hybrid DFT (HSE06) predicts that ClF₄H₄K in #125 has a calculated smallest direct gap of 7.60 eV.